Calculated properties

[MACE-MPA-0 (machine-learned potential)] V₄CrFe₃ intermetallic (No. 5) (remark: doubtful: the cell and its end members may not have kept one structure): E_mix (ref. VCr and VFe, both Imma) = 12.11 meV per atom
[MACE-MPA-0 (machine-learned potential)] V₂CrFe intermetallic (No. 5) (remark: doubtful: the cell and its end members may not have kept one structure): E_mix (ref. VCr and VFe, both Imma) = 19.21 meV per atom